DFT results

Ga2Al in P4/mmm, substitutional cadmium on the gallium site (CdGa), 1 out of 36 by r2SCAN meta-GGA → substitutional energy 0.24 eV